Compound & Symmetry & System & Method & Remark & Result \\
\hline
Pd$_{2}$Pt$_{3}$Zn$_{4}$ & P-3m1 & (10-10)-oriented surface, slab thickness = 11.1 Å & DFT-HSE06 & - & density of states within about 0.2 eV of the Fermi level 0.287 states/eV per atom \\
Ag3Sn & - & (100) film, about 9 Å thick ({11-20} on the underlying hexagonal axes), with Cu for the outermost Ag & DFT-r2SCAN & doubtful & density of states within about 0.2 eV of the Fermi level 0.430 states/eV per atom \\
B$_{2}$Hf & - & slab model of the (10-11) surface, ca. 15 Å thick, outermost hafnium exchanged for zirconium & DFT-r2SCAN & - & density of states within about 0.2 eV of the Fermi level 0.168 states/eV per atom \\
Hf$_{4}$MoPd & P4/mmm & - & DFT-PBEsol & - & density of states within about 0.2 eV of the Fermi level 1.199 states/eV per atom; shear modulus (Hill average) 40.08 GPa; Young's modulus (Hill average) 110.0 GPa; elastic constant C11 215.8 GPa; elastic constant C12 114.7 GPa; elastic constant C13 111.4 GPa \\
NbPdSi & P-62m & (10-10) surface, 9.2 Å film & DFT-PBEsol & - & density of states within about 0.2 eV of the Fermi level 0.631 states/eV per atom \\
Co$_{4}$Mn & I4/m & (110)-oriented surface, slab thickness = 11.6 Å & DFT-PBEsol & doubtful & density of states within about 0.2 eV of the Fermi level 1.444 states/eV per atom; spin polarisation near the Fermi level -25.82 %; largest spin moment on one atom 2.290 μB \\
Ge$_{4}$LaSr & I-4m2 & - & BEEF-vdW & - & density of states within about 0.2 eV of the Fermi level 0.403 states/eV per atom \\
NbRu$_{3}$ & P6$_{3}$/mmc & (0001)-oriented surface, slab thickness = 4.3 Å & DFT-r2SCAN & - & density of states within about 0.2 eV of the Fermi level 1.226 states/eV per atom \\
BMo$_{4}$Si & P4/mcc & (110)-oriented surface, slab thickness = 8.1 Å & DFT-PBEsol & - & density of states within about 0.2 eV of the Fermi level 0.856 states/eV per atom \\
Ir3Co & I4/mmm & (100) surface, 3.7 Å film & DFT-HSE06 & - & density of states within about 0.2 eV of the Fermi level 0.549 states/eV per atom; spin polarisation near the Fermi level -12.45 %; largest spin moment on one atom 2.305 μB \\
Hf$_{4}$NbS$_{10}$ & C2/m & 2D form, N = 2 layers & HSE06+D3(BJ) & - & density of states within about 0.2 eV of the Fermi level 0.150 states/eV per atom \\
Cu$_{4}$Pt$_{5}$W & P4/mmm & - & DFT-r2SCAN & - & density of states within about 0.2 eV of the Fermi level 0.685 states/eV per atom \\
EuPd3 & - & (111) film, about 7 Å thick, with La for the outermost Eu & HSE03 & - & density of states within about 0.2 eV of the Fermi level 0.545 states/eV per atom; spin polarisation near the Fermi level 31.40 %; largest spin moment on one atom 6.267 μB \\
MnFeAl2 & - & (110) film, about 8 Å thick, with In for the outermost Al & DFT-PBEsol & - & density of states within about 0.2 eV of the Fermi level 0.702 states/eV per atom; spin polarisation near the Fermi level -17.37 %; largest spin moment on one atom 2.696 μB \\
Sc5SiSe4 & I4/m & (100) surface, 8.6 Å film & optB88-vdW & - & density of states within about 0.2 eV of the Fermi level 0.547 states/eV per atom \\
AlIr$_{4}$ & - & slab model of the (100) surface, around 9 Å thick, {310} surface in the parent cubic setting, substitutional Co on the outermost Ir sites & DFT-r2SCAN & - & density of states within about 0.2 eV of the Fermi level 0.786 states/eV per atom; spin polarisation near the Fermi level -5.84 %; largest spin moment on one atom 2.052 μB \\